MgCd<sub>2</sub>S<sub>3</sub>(310) slab [Cmc2<sub>1</sub>]; r2SCAN; specific surface energy: 0.49 J/m^2
Na<sub>2</sub>HgGeTe<sub>4</sub>(211) slab [I-42m]; r2SCAN; specific surface energy: 0.25 J/m^2
Ag<sub>2</sub>HgSiSe<sub>2</sub>S<sub>2</sub>(010) slab [Pmn2<sub>1</sub>]; r2SCAN; specific surface energy: 0.20 J/m^2
Ti<sub>4</sub>N(110) slab [Cmmm]; r2SCAN; specific surface energy: 2.19 J/m^2
Ga<sub>2</sub>BiSb(101) slab [I-42d]; PBEsol; specific surface energy: 0.54 J/m^2
V<sub>3</sub>Zn(221) slab [Pm-3n]; PBEsol; specific surface energy: 2.54 J/m^2
Ho6Tl2C [Fm-3m], (331) surface; r2SCAN; specific surface energy: 1.17 J/m^2
SrAl2O4 [P21/m], (010) surface; r2SCAN; specific surface energy: 0.91 J/m^2
aluminate sodalite Ca<sub>4</sub>Al<sub>6</sub>O<sub>12</sub>Te(111) slab; r2SCAN (remark: may be polar); specific surface energy: 1.41 J/m^2
Ba<sub>3</sub>Bi<sub>5</sub>(011) slab [Fdd2]; r²SCAN+rVV10; specific surface energy: 0.49 J/m^2
Gd<sub>2</sub>Sn<sub>2</sub>O<sub>7</sub>(110) slab [Fd-3m]; r2SCAN; specific surface energy: 2.04 J/m^2
Mn3Ru [Fm-3m], (100) surface; r2SCAN; specific surface energy: 2.01 J/m^2
Cs<sub>6</sub>PbSe<sub>4</sub>(10-10) slab [P6<sub>3</sub>mc]; r²SCAN+rVV10; specific surface energy: 0.24 J/m^2
Ba<sub>2</sub>Ru<sub>7</sub>O<sub>18</sub>(011) slab [P-1]; r2SCAN; specific surface energy: 1.00 J/m^2
L12 Ni<sub>3</sub>Si(211) slab, spin polarization neglected; r²SCAN+rVV10; specific surface energy: 2.80 J/m^2
MgHgCd<sub>2</sub>S<sub>4</sub>(001) slab [I-42m]; r2SCAN; specific surface energy: 0.64 J/m^2
Dy2PdGa3 [Cm], (31-2) surface; r2SCAN; specific surface energy: 1.17 J/m^2
ZrTa<sub>2</sub>C<sub>3</sub>(103) slab [Immm]; r2SCAN; specific surface energy: 1.72 J/m^2
Nd<sub>5</sub>GeSe<sub>4</sub>(001) slab [I4/m]; r2SCAN; specific surface energy: 0.61 J/m^2
Ag2CdGeS4 [Pmn21], (230) surface; r2SCAN (remark: perhaps lowered by a distortion); specific surface energy: 0.30 J/m^2
inverse trirutile Cr<sub>2</sub>WO<sub>6</sub>(001) slab; r²SCAN+U; specific surface energy: 1.66 J/m^2
Sm<sub>2</sub>Ge<sub>2</sub>O<sub>7</sub>(31-1) slab [C2/m]; r2SCAN; specific surface energy: 1.11 J/m^2
MgGa<sub>2</sub>SnN<sub>4</sub>(110) slab [I-42m]; r2SCAN; specific surface energy: 1.87 J/m^2
Ta<sub>4</sub>FeGa(110) slab [P4/mcc]; r2SCAN; specific surface energy: 2.83 J/m^2
Sr<sub>4</sub>Zr<sub>3</sub>O<sub>10</sub>(111) slab [Fmm2]; r2SCAN; specific surface energy: 1.13 J/m^2
dimorphite (As<sub>4</sub>S<sub>3</sub>) [Pnma], (110) slab; r²SCAN+rVV10; specific surface energy: 0.17 J/m^2
InSnTe<sub>2</sub>(10-14) slab [R-3m]; r²SCAN+rVV10; specific surface energy: 0.36 J/m^2
Ca3GeO [Pnma], (001) surface; r2SCAN; specific surface energy: 0.83 J/m^2
BaSr<sub>3</sub>O<sub>4</sub>(110) slab [Pm-3m]; r2SCAN; specific surface energy: 0.76 J/m^2
Ag<sub>2</sub>HgGeSeS<sub>3</sub>(110) slab [Cm]; r2SCAN; specific surface energy: 0.30 J/m^2
Au<sub>5</sub>CdAl<sub>2</sub>(101) slab [Immm]; r2SCAN; specific surface energy: 0.76 J/m^2
ZrPd8In7 [Pm-3m], (221) surface; r2SCAN; specific surface energy: 1.11 J/m^2